| Formula | Case | Theory | Remark | Log10 of the uptake rate on Ru(0001) over that on Si3N4 (150 °C) | Log10 of the uptake rate on Ru(0001) over that on Si3N4 (250 °C) |
|---|---|---|---|---|---|
| Ru(0001) (bare) against a-Si<sub>3</sub>N<sub>4</sub> terminated by NH<sub>2</sub> at 4.3 per nm² and NH at 4.3 per nm² | initial uptake of bis(ethylcyclopentadienyl)ruthenium after the inhibitor chlorotrimethylsilane (100 Pa; a layer with a one-molecule gap in each cell wherever it stays), 10 Pa precursor partial pressure | transition-state theory on optB88-vdW//r2SCAN+rVV10 (no better than guessing on published processes) | r2SCAN+rVV10 missed its lab check on sticking probabilities; first steps on ideal surfaces, not a film's selectivity; one patch of a glass that a learned potential made; the slab has a lower form; this approach missed its lab check on selectivity; uptake on Ru(0001) may be too high; uptake on Si3N4 is rough | 20.4 | 17.5 |